HSE06@PBE predicts that a (001)-oriented surface of reidite (ZrSiO4) (space group I41/a, No. 88) (film thickness 5.3 Å) has a computed smallest direct gap of 6.138 eV.

PBEsol predicts that a (110)-oriented surface of tetragonal Pb5SeTe4 (space group I4/mmm, No. 139) (film thickness 9.6 Å) has an E_surf of 0.22 J m⁻².

PBE predicts that monoclinic YGaInN3 (space group Cc, No. 9) (remark: doubtful) has a directional harmonic mean hole mass ⟨1/mh*⟩⁻¹ of 1.564 mₑ.

PBE predicts that a (11-20)-oriented surface of trigonal TiMoC (space group P3m1, No. 156) (film thickness 4.5 Å) has an E_surf of 2.92 J m⁻².

PBE predicts that As_{Ga}× in orthorhombic La2GaAl2As (space group Imm2, No. 44) (30-atom cell, chemical potentials of the pure elements) (remark: doubtful: it includes the strain energy of another functional's geometry) has a defect formation energy of -0.09 eV.

PET-OMAD-S (machine-learned potential) predicts that orthorhombic In3P2As (space group Imm2, No. 44) has a Debye temperature from elastic wave velocities of 269.1 K.

HSE06 gives a neutral O vacancy (next to 2 Ge and 1 Ti) in TiGeO4 (space group P-421m) (24-atom cell) a computed width of the largest electronic gap close to EF of 1.701 eV and a computed electronic gap between occupied and empty levels of 1.701 eV.

AM05 gives a (110)-oriented surface of anatase HfO2 (film thickness 5.7 Å) an E_surf of 1.54 J m⁻².

PBE gives orthorhombic SrCa3As2H2 (space group Fmmm, No. 69) a mixing energy relative to Sr2AsH and Ca2AsH in the P4/mmm structure of 15.71 meV atom⁻¹.

LDA gives a free-standing 2D crystal of trigonal Sc2Ge2Se5 (space group P-3m1, No. 164) (1 layer thick) (remark: doubtful: it includes the strain energy of another functional's geometry) an E_form of -0.98 eV atom⁻¹.

HSE06@PBE gives a (10-10)-oriented film of InAs (~8 Å thick, outermost As replaced by P) a computed smallest direct gap of 1.480 eV.

SevenNet-l3i5 (machine-learned potential) predicts that a (11-20)-oriented surface of trigonal In3PAs2 (space group P3m1, No. 156) (film thickness 6.4 Å) has an E_surf of 0.48 J m⁻².